4H-SiC (P63mc) with Al on 6.25% of the C sites (3.0×10²¹ cm⁻³) (periodic array of neutral dopants, site beside 4 Si (hexagonal), at the undoped r2SCAN lattice, site symmetry 3m) was studied in r²SCAN (remark: not checked against measurements; another form is close in energy, and other methods may prefer it), where its average first-shell distance around aluminum equals 2.171 Å, its shortest nearest-neighbour bond length at the aluminum atom equals 2.166 Å, its longest bond length around Al equals 2.173 Å, its displacement of the Al atom from its ideal lattice site equals 0.09 Å, its mean radius R1 of the replaced atom's first coordination shell in the dopant-free host equals 1.886 Å and its average relative lattice constant change expected on relaxing the supercell equals 1.874 %.

Within r²SCAN, Ge (Fd-3m) with Al on 0.781% of the Ge sites (3.4×10²⁰ cm⁻³) (periodic array of neutral dopants, at the undoped r2SCAN lattice, site symmetry -43m) (remark: not checked against measurements) is found to have an average first-shell distance around aluminum of 2.448 Å, a displacement of the Al atom from its ideal lattice site of 0.00 Å and a mean radius R1 of the replaced atom's first coordination shell in the dopant-free host of 2.458 Å.

heavily aluminum-doped 4H-SiC (P6_3mc) with 1.56% carbon-site substitution (7.6×10²⁰ cm⁻³) (periodic array of neutral dopants, site beside 4 Si (hexagonal), at the undoped r2SCAN lattice, site symmetry 3m) was studied in r²SCAN (remark: not checked against measurements; another form is close in energy, and other methods may prefer it), where its average first-shell distance around aluminum equals 2.204 Å, its shortest nearest-neighbour bond length at the aluminum atom equals 2.195 Å, its longest bond length around Al equals 2.207 Å, its displacement of the Al atom from its ideal lattice site equals 0.02 Å, its magnetic moment per dopant atom equals 1 μ_B and its mean radius R1 of the replaced atom's first coordination shell in the dopant-free host equals 1.886 Å.

zinc-blende SiC (3C, F-43m) containing 4.5×10²⁰ Al atoms/cm³ in place of 0.926% of the C atoms (periodic dopant array, charge state q = 0, cell fixed to the undoped r2SCAN lattice, local symmetry -43m) was studied in r²SCAN (remark: not checked against measurements), where its average first-shell distance around aluminum equals 2.210 Å, its displacement of the Al atom from its ideal lattice site equals 0.00 Å, its magnetic moment per dopant atom equals 1 μ_B and its mean radius R1 of the replaced atom's first coordination shell in the dopant-free host equals 1.887 Å.